DFT results

compound  case  method  remark  result
AlN (wurtzite), Zn content 25% and Mo content 8.33% of cation sites  zero stress, single Al32Zn12Mo4N48 SQS, monodomain state  HSE  the same calculation in r2SCAN+rVV10 missed its lab check  piezo coefficient d33 5.5 pm/V; piezo coefficient d31 -2.1 pm/V; piezo coefficient d15 -2.6 pm/V; d33,f of a substrate-clamped film along the c axis 4.13 pm/V
a-SiO2 (4.1 OH/nm²)  reaction O-H* + Hf(OtBu)4 → O-Hf(OtBu)3* + tBuOH (Hf(OtBu)4 = tetrakis(tert-butoxo)hafnium) at a full inhibitor layer of butylphosphonic acid (bound by BuPO3H2 + OH* → PC4H10O3* + H2O; 3.4 per nm²), less one molecule per cell,, 1.45 nm² surface unit cell  optB88-vdW//r2SCAN+rVV10  not checked against measurements; from a constrained structure, not a true saddle; one patch of a glass that a learned potential made; the slab has a lower form  apparent activation energy relative to the separated reactants 0.22 eV; transition-state energy relative to the adsorbed state 1.95 eV
Ti(NH3)Cp adsorbed on N/Ti-terminated TiN(100)  -  rev-vdW-DF2  -  nearest surface N distance from adsorbate Ti 1.94 Å; minimum Ti(ads)-Ti(surf) bond distance 2.90 Å; maximum Ti-C bond length within the adsorbate 2.41 Å; largest C-C bond length inside the adsorbate 1.44 Å; d(Ti–N) in the adsorbate 2.25 Å
gaseous SiH3(StBu)  name: (tert-butanethiolato)silane  ωB97X-D3(BJ)  -  central atom–ligand distance d(Si–H) 1.483 Å; Si–S separation 2.119 Å; minimum bond angle θ(H–Si–H) 108 °; max. bond angle H-Si-H 110 °; smallest H–Si–S bond angle 105 °; ∠(H–Si–S)_max 113 °